Simulation summary

Q: What does PBEsol give for a (10-11)-oriented trigonal Te surface (11.6 Å film)?
A: The avg. NN distance rNN is 2.874 Å, the film thickness (nucleus to nucleus) is 10.08 Å and the minimum distance between any two atoms is 2.724 Å.

Task: estimate the PBE result for a (11-20) film of Li3InGa (about 9 Å thick, with Cd for the outermost In).
Answer: avg. NN distance rNN 2.729 Å, thickness excluding van der Waals radii 7.338 Å and dNN between a substituted site and the rest of the film 2.706 Å

Task: estimate the rev-vdW-DF2 result for an atomically thin sheet of CaCl2 (R-3m) (5 layers).
Answer: avg. NN distance rNN 2.744 Å, thickness excluding van der Waals radii 25.64 Å and mean interlayer spacing ⟨d⟩ 5.708 Å

Q: What does PBEsol give for a (110)-oriented ordered NiGe0.5Si0.5 surface (Pmm2) (4.5 Å film)?
A: The avg. NN distance rNN is 2.327 Å, the film thickness (nucleus to nucleus) is 2.608 Å and the minimum distance between any two atoms is 2.292 Å.

Task: estimate the PBEsol result for a (110)-cut slab of PtCdPb (about 9 Å thick, with Hg for the outermost Cd).
Answer: avg. NN distance rNN 2.768 Å, thickness excluding van der Waals radii 7.137 Å and dNN between a substituted site and the rest of the film 2.809 Å

Q: What does r2SCAN give for a (11-20)-oriented SbAs surface (R3m) (18.3 Å film)?
A: The avg. NN distance rNN is 2.647 Å, the film thickness (nucleus to nucleus) is 16.08 Å and the minimum distance between any two atoms is 2.583 Å.

Q: What does PBEsol give for a (110)-oriented half-Heusler TiPtGe surface (F-43m) (12.5 Å film)?
A: The avg. NN distance rNN is 2.520 Å, the film thickness (nucleus to nucleus) is 10.49 Å and the minimum distance between any two atoms is 2.471 Å.

Q: What does rev-vdW-DF2 give for a sheet of Ge2SSe (P21/m) (3 layers)?
A: The avg. NN distance rNN is 2.486 Å, the thickness excluding van der Waals radii is 13.38 Å and the mean interlayer spacing ⟨d⟩ is 5.377 Å.

Q: What does PBE give for a (010)-oriented Y2O3 surface (Pbcn) (8.7 Å film)?
A: The avg. NN distance rNN is 2.198 Å, the film thickness (nucleus to nucleus) is 7.788 Å and the minimum distance between any two atoms is 2.073 Å.

Task: estimate the PBEsol result for a (001)-oriented marcasite-type CrSb2 surface (6.3 Å film).
Answer: avg. NN distance rNN 2.624 Å, film thickness (nucleus to nucleus) 5.071 Å and minimum distance between any two atoms 2.614 Å

Task: estimate the PBEsol result for a (101) film of LaFe2P2 (about 7 Å thick (on the ordered crystal's own axes), with Bi for the outermost P).
Answer: avg. NN distance rNN 2.418 Å, thickness excluding van der Waals radii 7.462 Å and dNN between a substituted site and the rest of the film 2.593 Å

Task: estimate the PBEsol result for a (110)-oriented CsBrF surface (I4/mmm) (12.1 Å film).
Answer: avg. NN distance rNN 2.571 Å, film thickness (nucleus to nucleus) 9.261 Å and minimum distance between any two atoms 2.407 Å

Q: What does PBE give for a (100)-oriented GePb2 surface (I-4m2) (7.0 Å film)?
A: The avg. NN distance rNN is 2.815 Å, the film thickness (nucleus to nucleus) is 5.458 Å and the minimum distance between any two atoms is 2.736 Å.

Q: What does r2SCAN give for a (100)-oriented ordered Hf0.5Ti0.5Ge0.5Si1.5 surface (C2) (6.5 Å film)?
A: The avg. NN distance rNN is 2.539 Å, the film thickness (nucleus to nucleus) is 4.714 Å and the minimum distance between any two atoms is 2.454 Å.

Q: What does PBEsol give for a (11-20)-oriented Co2AsI surface (P-6m2) (9.0 Å film)?
A: The avg. NN distance rNN is 2.371 Å, the film thickness (nucleus to nucleus) is 8.035 Å and the minimum distance between any two atoms is 2.251 Å.

Q: What does r2SCAN give for the (11-20) surface of KO3Br (R3m) (11.8 Å film)?
A: The avg. NN distance rNN is 1.882 Å, the film thickness (nucleus to nucleus) is 10.79 Å and the minimum distance between any two atoms is 1.657 Å.

Task: estimate the PBEsol result for a (10-10)-cut slab of TaN (about 8 Å thick, with Nb for the outermost Ta).
Answer: avg. NN distance rNN 2.075 Å, thickness excluding van der Waals radii 5.616 Å and dNN between a substituted site and the rest of the film 2.058 Å

Task: estimate the r2SCAN+D3(BJ) result for an atomically thin sheet of TiOCl (Pmmn) (2 layers).
Answer: avg. NN distance rNN 2.123 Å, thickness excluding van der Waals radii 12.59 Å and mean interlayer spacing ⟨d⟩ 7.573 Å

Q: What does PBEsol give for a (11-20)-cut slab of KBiS2 (about 10 Å thick, with Na for the outermost K)?
A: The avg. NN distance rNN is 2.766 Å, the thickness excluding van der Waals radii is 8.025 Å and the dNN between a substituted site and the rest of the film is 2.961 Å.

Q: What does PBEsol give for a (11-20)-oriented ordered In0.5Al0.5P0.5As0.5 surface (R3m) (4.1 Å film)?
A: The avg. NN distance rNN is 2.386 Å, the film thickness (nucleus to nucleus) is 2.554 Å and the minimum distance between any two atoms is 2.330 Å.

Task: estimate the PBE result for the (11-20) surface of WMo2 (P-3m1) (4.5 Å film).
Answer: avg. NN distance rNN 2.577 Å, film thickness (nucleus to nucleus) 2.049 Å and minimum distance between any two atoms 2.574 Å

Task: estimate the LDA result for the (110) surface of CoFe (Pm-3m) (11.7 Å film).
Answer: avg. NN distance rNN 2.362 Å, film thickness (nucleus to nucleus) 9.835 Å and minimum distance between any two atoms 2.302 Å

Task: estimate the PBEsol result for a (11-20)-oriented wurtzite AlP surface (P63mc) (9.6 Å film).
Answer: avg. NN distance rNN 2.335 Å, film thickness (nucleus to nucleus) 8.051 Å and minimum distance between any two atoms 2.297 Å

Q: What does PBEsol give for the (110) surface of InTiF4 (P-43m) (7.2 Å film)?
A: The avg. NN distance rNN is 1.942 Å and the minimum distance between any two atoms is 1.803 Å.

Task: estimate the PBEsol result for the (10-10) surface of Ga5AlN6 (P31m) (9.5 Å film).
Answer: avg. NN distance rNN 1.884 Å, film thickness (nucleus to nucleus) 7.993 Å and minimum distance between any two atoms 1.831 Å

Task: estimate the PBE+D3(BJ) result for an atomically thin sheet of Sn2PtS4Se2 (C2/m) (1 layer).
Answer: avg. NN distance rNN 2.493 Å, thickness excluding van der Waals radii 3.028 Å, a 3.686 Å and lattice parameter b 19.04 Å

Task: estimate the rev-vdW-DF2 result for a sheet of CdSnCl4 (C2/m) (2 layers).
Answer: avg. NN distance rNN 2.699 Å, thickness excluding van der Waals radii 8.800 Å and mean interlayer spacing ⟨d⟩ 5.784 Å

Q: What does PBEsol give for a (11-20)-oriented ordered Hf0.5Zr0.5C surface (R-3m) (6.6 Å film)?
A: The avg. NN distance rNN is 2.164 Å, the film thickness (nucleus to nucleus) is 4.693 Å and the minimum distance between any two atoms is 2.149 Å.

Task: estimate the r2SCAN result for a (010)-oriented Ta2O5 surface (Cmmm) (6.6 Å film).
Answer: avg. NN distance rNN 1.927 Å, film thickness (nucleus to nucleus) 4.530 Å and minimum distance between any two atoms 1.881 Å

Q: What does r2SCAN give for the (10-10) surface of Al5GaN6 (P31m) (14.1 Å film)?
A: The avg. NN distance rNN is 1.859 Å, the film thickness (nucleus to nucleus) is 12.57 Å and the minimum distance between any two atoms is 1.779 Å.

Task: estimate the PBEsol result for the (11-20) surface of WC-type TaC (P-6m2) (10.6 Å film).
Answer: avg. NN distance rNN 2.170 Å, film thickness (nucleus to nucleus) 8.812 Å and minimum distance between any two atoms 2.035 Å

Task: estimate the PBE result for the (110) surface of orthorhombic tridymite (SiO2) (C2221) (13.2 Å film).
Answer: avg. NN distance rNN 1.593 Å, film thickness (nucleus to nucleus) 12.10 Å and minimum distance between any two atoms 1.539 Å